{"formula": "trigonal calcium magnesium nitride", "sg": "P3̄m1", "xc": "r2SCAN, on the structure from HSE06, of the electrons alone, at long wavelengths", "refractive index from the r2SCAN meta-GGA": 2.270, "optical birefringence from the r2SCAN functional": 0.093}
{"formula": "tetragonal KInTe₂", "sg": "I4/mcm", "xc": "r2SCAN, on the structure from r2SCAN+rVV10, of the electrons alone", "refractive index from the r2SCAN meta-GGA": 2.621, "optical birefringence from the r2SCAN functional": 0.459}
{"formula": "defect chalcopyrite cadmium selenogallate", "xc": "r2SCAN, on the structure from HSEsol, of the electrons alone, at long wavelengths", "refractive index from the r2SCAN meta-GGA": 2.569, "optical birefringence from the r2SCAN functional": 0.008}
{"formula": "tetragonal Rb₂K₂PdH₄", "sg": "I4/mmm", "xc": "r2SCAN, on the structure from r2SCAN+rVV10, of the electrons alone", "refractive index from the r2SCAN meta-GGA": 1.961, "optical birefringence from the r2SCAN functional": 0.332}
{"formula": "tetragonal RbLi₂CuS₂", "sg": "I4/mmm", "xc": "r2SCAN, on the structure from r2SCAN+rVV10, of the electrons alone", "refractive index from the r2SCAN meta-GGA": 1.958, "optical birefringence from the r2SCAN functional": 0.204}
{"formula": "orthorhombic Al₂Se₂S", "sg": "Imm2", "xc": "r2SCAN, on the structure from r2SCAN+rVV10, of the electrons alone, at long wavelengths", "refractive index from the r2SCAN meta-GGA": 2.254, "optical birefringence from the r2SCAN functional": 0.046}
{"formula": "AgCuB2S4", "sg": "I-4", "xc": "r2SCAN, on the structure from r2SCANh, of the electrons alone, at long wavelengths", "refractive index from the r2SCAN meta-GGA": 2.729, "optical birefringence from the r2SCAN functional": 0.101}